crystal, space group, functional, shear modulus [GPa], Young's modulus [GPa]
Ti4P3S, P-6m2, GGA-PBEsol, 84, 211
Ti3Po2O10, Pbcn, r²SCAN, 68, 177
hexagonal Mn3Bi2Sb, No. 194, r²SCAN, 28, 70
orthorhombic LiIn2Ga4, No. 69, r²SCAN, 14, 38
MoSBr, F-43m, r²SCAN, 37, 91
tetragonal GeSiS4, No. 115, r²SCAN+rVV10, 21, 52
rhombohedral MgFe2PdO6, No. 146, r²SCAN+U, 86, 224
TaNbNi6, P4/mmm, r²SCAN, 100, 263
tetragonal PdPt2S3, No. 131, r²SCAN, 30, 84
monoclinic BaCaN4, No. 12, r²SCAN, 33, 86
ternary skutterudite Co2Sn3Se3, -, r²SCAN, 61, 150
trigonal Sc2O2Te, No. 164, r²SCAN, 66, 168
hexagonal Tc3N, No. 187, r²SCAN, 176, 452
rhombohedral Al7Si2P7, No. 160, r²SCAN, 52, 131
rhombohedral B6Sb, No. 166, r²SCAN+rVV10, 147, 342
hexagonal HfNiSi, No. 189, r²SCAN, 91, 235